Simulation summary

| crystal | space group | case | functional | result |
|---|---|---|---|---|
| Mg2ZrGeN4 | Cm | - | DFT-PBEsol | mean Mg-site bond distance (CN = 3) 2.065 Å |
| Cd₂SSe | R3̄m | fixed Sn₂SSe cell | DFT-PBEsol | mean nearest-neighbor separation 2.900 Å; mean Cd-site bond distance (CN = 6) 2.918 Å |